Simulation summary

Q: What does rev-vdW-DF2 give for subsurface P interstitial in Pd(100) (1.6 P atoms/nm², most stable site 2.15 to 4.3 Å deep)?
A: The h_P above the clean-surface top atomic plane is -3.65 Å, the nearest-neighbor P–Pd distance is 2.18 Å and the net Bader charge of P is 0.65 e.